Computed values

Within PBEsol, the (111) surface of Au (Fm3̄m) (21.2 Å film) is found to have a work function φ of 5.33 eV. Measurements on it find a work function of 5.31 eV (fcc, (111) face).
Within PBE+SOC, a (11-20) film of Bi (about 9 Å thick, with As for the outermost Bi) is found to have a work function φ of 4.59 eV.